Simulation summary

Task: estimate the HSE06 result for intermetallic MgTi3Ru4 in R-3m, #166 ((0001) biaxial strain, ε = +1%).
Answer: density of states N(E) averaged over approximately EF ± 0.2 eV 0.407 states/eV per atom, E_strained − E_unstrained 2.695 meV/atom and direction-averaged in-plane stress σip (positive for tension) 3.327 GPa

Task: estimate the optPBE-vdW result for intermetallic Fe3Zn in Fm-3m, #225.
Answer: density of states N(E) averaged over approximately EF ± 0.2 eV 1.060 states/eV per atom, Fermi-surface average of vF 2.090 10⁵ m/s, spin polarisation of the electronic states near the Fermi level -60.58 % and maximum spin magnetic moment on a single atom 2.397 μB

Q: What does LDA give for Pu2Rh2In in P4/mbm (+4.5% shear strain between [110] and [001])?
A: The density of states N(E) averaged over approximately EF ± 0.2 eV is 2.799 states/eV per atom, the spin polarisation of the electronic states near the Fermi level is 80.91 % and the maximum spin magnetic moment on a single atom is 4.571 μB.

Task: estimate the r2SCAN+rVV10 result for B2 IrTi.
Answer: density of states N(E) averaged over approximately EF ± 0.2 eV 1.695 states/eV per atom

Q: What does rMS-RPBEl give for intermetallic Zr2IrRu3 in R-3m, #166 ((0001) biaxial strain, ε = -0.75%) (remark: doubtful: the average over energy may be far from the value at the Fermi level itself, and can even change the other way)?
A: The density of states N(E) averaged over approximately EF ± 0.2 eV is 1.068 states/eV per atom.

Q: What does r2SCAN give for Al4N2AsSb in Pmm2, #25 ((100) biaxial strain, ε = +2%)?
A: The density of states N(E) averaged over approximately EF ± 0.2 eV is 0.181 states/eV per atom.

Q: What does LDA give for intermetallic Ba5AuZn4 in P4/mmm, #123?
A: The density of states N(E) averaged over approximately EF ± 0.2 eV is 0.819 states/eV per atom.

Q: What does mTASK give for SrFe2S6 (strontium iron sulfide) in P-31m, #162?
A: The density of states N(E) averaged over approximately EF ± 0.2 eV is 0.329 states/eV per atom.

Task: estimate the r2SCAN result for InBi in P4/nmm (+4.5% biaxial strain in the (100) plane) (remark: doubtful).
Answer: density of states N(E) averaged over approximately EF ± 0.2 eV 0.331 states/eV per atom, Fermi-surface average of vF 5.130 10⁵ m/s and E_strained − E_unstrained 13.63 meV/atom

Task: estimate the optB88-vdW result for Al3Au2PtZr2Hf in Amm2, #38.
Answer: density of states N(E) averaged over approximately EF ± 0.2 eV 0.391 states/eV per atom

Q: What does PBEsol give for intermetallic MnFe2PtNi2 in Pmmm, #47 (remark: doubtful)?
A: The density of states N(E) averaged over approximately EF ± 0.2 eV is 0.997 states/eV per atom and the spin polarisation of the electronic states near the Fermi level is -14.80 %.

Task: estimate the rev-vdW-DF2 result for PtTaF6 (platinum tantalum fluoride) in C2/m, #12 ((100) biaxial strain, ε = -3.6%).
Answer: density of states N(E) averaged over approximately EF ± 0.2 eV 0.507 states/eV per atom, E_strained − E_unstrained 5.279 meV/atom and direction-averaged in-plane stress σip (positive for tension) -1.428 GPa